{"formula": "lone Ru adatom at a B-type step edge on the Ru(0001) surface", "xc": "transition-state theory on r²SCAN+rVV10 with PBEsol's prefactor", "remark": "this method missed its lab check on barriers; the program warned about an electronic state; functionals disagree on its spin; the slab's magnetism may be an artefact", "rate per path of descending the step by a hop (25 °C) [s⁻¹]": 180, "rate per path of descending the step by a hop (100 °C) [s⁻¹]": 20000, "rate per path of descending the step by a hop (250 °C) [s⁻¹]": 4.3e+06, "rate per path of descending the step by a hop (400 °C) [s⁻¹]": 8.4e+07}
{"formula": "lone Mn adatom on stepped Cu(111) at the B step (triangular microfacet)", "xc": "transition-state theory on r²SCAN+rVV10", "remark": "this method missed its lab check on barriers", "rate per path of descending the step by a hop (25 °C) [s⁻¹]": 2200, "rate per path of descending the step by a hop (100 °C) [s⁻¹]": 140000, "rate per path of descending the step by a hop (250 °C) [s⁻¹]": 1.5e+07, "rate per path of descending the step by a hop (400 °C) [s⁻¹]": 2.1e+08}
{"formula": "a single Ir adatom at a B step (with a triangular microfacet), with Si in every second site of its edge, of Ir(111)", "xc": "transition-state theory on r²SCAN+rVV10", "remark": "this method missed its lab check on barriers; the adatom is metastable, as it's lower once it enters or rearranges the surface; the program warned about an electronic state; the added element's arrangement is assumed", "rate per path of descending the step by a hop (25 °C) [s⁻¹]": 76, "rate per path of descending the step by a hop (100 °C) [s⁻¹]": 9600, "rate per path of descending the step by a hop (250 °C) [s⁻¹]": 2.4e+06, "rate per path of descending the step by a hop (400 °C) [s⁻¹]": 5.2e+07}
{"formula": "a single Ta adatom at a close-packed step of Mo(110)", "xc": "transition-state theory on r²SCAN+rVV10", "remark": "this method missed its lab check on barriers; the slab's magnetism may be an artefact", "rate per path of descending the step by a hop (25 °C) [s⁻¹]": 4.4e-18, "rate per path of descending the step by a hop (100 °C) [s⁻¹]": 4e-12, "rate per path of descending the step by a hop (250 °C) [s⁻¹]": 2.5e-05, "rate per path of descending the step by a hop (400 °C) [s⁻¹]": 0.14}
{"formula": "Rh/Rh(100), single adatom at a close-packed step", "xc": "transition-state theory on RPBE with PBEsol's prefactor", "remark": "the same calculation in r2SCAN+rVV10 missed its lab check on barriers", "rate per path of descending the step by a hop (25 °C) [s⁻¹]": 1.6e-08, "rate per path of descending the step by a hop (100 °C) [s⁻¹]": 0.00019, "rate per path of descending the step by a hop (250 °C) [s⁻¹]": 8.3, "rate per path of descending the step by a hop (400 °C) [s⁻¹]": 3100}